DFT results

We ran TASK on orthorhombic ZrCa₇N₆ [Ibam, No. 72] and found that its calculated smallest vertical gap minus fundamental gap at the TASK level is 0.07 eV.
When anti-bixbyite Mg₃P₂ is calculated with TASK, the calculated smallest vertical gap minus fundamental gap at the TASK level is 0.00 eV.
When tetragonal MgGeN₂ [P4̄m2, No. 115] is calculated with TASK, the calculated smallest vertical gap minus fundamental gap at the TASK level is 0.05 eV.
When trigonal MgCaLiSbTe [P3m1, No. 156] is calculated with TASK, the calculated smallest vertical gap minus fundamental gap at the TASK level is 0.93 eV.